First-principles data

With ωB97X-D3(BJ), we obtain for gaseous La(SH)3 (name: tris(sulfanyl)lanthanum) a r(La-S) (center to ligand) of 2.685 angstrom and a S–La–S interatomic angle of 120 degrees.